Ni3Si0.5Fe0.5 [Pm-3m], substitutionally disordered alloy by r2SCAN → mean nearest neighbour distances (Ni–Si) 2.46 Å, mean nearest neighbour distances (Ni–Fe) 2.48 Å
Y1.5Lu0.5O3 [Ia-3], substitutionally disordered alloy by r2SCAN → mean nearest neighbour distances (Y–O) 2.28 Å, mean nearest neighbour distances (Lu–O) 2.25 Å
Y0.25Mg0.75B2 [P6/mmm], substitutionally disordered alloy by r2SCAN → mean nearest neighbour distances (Y–B) 2.60 Å, mean nearest neighbour distances (Mg–B) 2.56 Å
PbSe0.743Po0.257 [Fm-3m], substitutionally disordered alloy by r2SCAN+rVV10 → mean nearest neighbour distances (Pb–Se) 3.10 Å, mean nearest neighbour distances (Pb–Po) 3.25 Å
Nb0.75Gd0.25B2 [P6/mmm], random alloy by r2SCAN → mean nearest neighbour distances (Nb–B) 2.50 Å, mean nearest neighbour distances (Gd–B) 2.55 Å
Ni0.875Mg0.125MoO4 [P2/c], substitutionally disordered alloy by r2SCAN+U → mean nearest neighbour distances (Ni–O) 2.06 Å, mean nearest neighbour distances (Mg–O) 2.08 Å
Sr2V0.5Fe0.5O4 [I4/mmm], substitutionally disordered alloy by r2SCAN+U → mean nearest neighbour distances (V–O) 1.90 Å, mean nearest neighbour distances (Fe–O) 2.01 Å
Ti5Si0.75Ga2.25 [P63/mcm], random alloy by r2SCAN → mean nearest neighbour distances (Ti–Si) 2.67 Å, mean nearest neighbour distances (Ti–Ga) 2.71 Å, mean nearest neighbour distances (Si–Si) 3.10 Å, mean nearest neighbour distances (Si–Ga) 3.11 Å, mean nearest neighbour distances (Ga–Ga) 3.08 Å